DFT results

| Compound | Case | Method | Remark | Result |
|---|---|---|---|---|
| a-HfO₂ with an OH site density of 6.7 sites/nm² | reaction O-H* + HfCpCl3 → O-HfCl3* + CpH (HfCpCl3 = trichloro(cyclopentadienyl)hafnium) at a full inhibitor layer of acetylacetone (enol) (bound by Hacac + OH* → C5H7O2* + H2O; 3.3 per nm²), 1.19 nm² slab cell, gas phase at 10 Pa | transition-state theory on ωB97M-V//r2SCAN+rVV10 | not checked against measurements; a surface atom is drawn up, over an unknown barrier; an unconfirmed saddle; one patch of a glass that a learned potential made; with estimated vibrations | log k (base 10, k in s⁻¹) for the surface reaction from the adsorbed state at 250 °C -9.8 |
| pristine W(110) | reaction WF6 → WF5* + F*, cell footprint 1.13 nm² | RPBE//r2SCAN+rVV10 | not checked against measurements | reaction energy to the adsorbed products, relative to the separated reactants -1.48 eV |
| a-SiO₂ with an OH site density of 4.1 sites/nm² | reaction O-H* + MoO2Cl2 → O-MoO2Cl* + HCl at a full inhibitor layer of (dimethylamino)dimethyl(octyl)silane (bound by SiMe2(nOct)(NMe2) + H* → SiC10H23* + C2H7N; 2.8 per nm²), less one molecule per cell,, 1.45 nm² slab cell, gas phase at 10 Pa | transition-state theory on ωB97M-V//r2SCAN+rVV10 | not checked against measurements; one patch of a glass that a learned potential made; the reference layer relaxed to a lower form; the slab has a lower form; with estimated vibrations | log10 of the site-normalized net reaction rate in s⁻¹ at 250 °C, with competing channels neglected -4.5; log10 of the site-normalized net reaction rate in s⁻¹ at 400 °C, with competing channels neglected -3.8; log10 of the site-normalized net reaction rate in s⁻¹ at 550 °C, with competing channels neglected -3.3 |
| bare Cu(111) | reaction [C2H2N3]* + Ru(tmm)(CO)3 → [C2H2N3]Ru(tmm)(CO)2* + CO (Ru(tmm)(CO)3 = tricarbonyl(trimethylenemethane)ruthenium) at a full inhibitor layer of 1,2,4-triazole (bound by triazole → C2H2N3* + ½ H2; 5.4 per nm²), less one molecule per cell,, 1.48 nm² cell, gas at 10 Pa | transition-state theory on optB88-vdW//r2SCAN+rVV10 | not checked against measurements; a spectator ligand has slipped on or left its metal; an unconfirmed saddle; its electronic state is in doubt; the top may be a constrained point on the way into the layer; with estimated vibrations | activation energy of the reaction from the adsorbed state, from the local Arrhenius slope at 250 °C 1.36 eV; log k (base 10, k in s⁻¹) for the surface reaction from the adsorbed state at 250 °C -0.5; log10 of the backward rate constant (s⁻¹) at 250 °C 6.3; log10 of the probability of reaction per gas-surface collision at 250 °C -12.3 |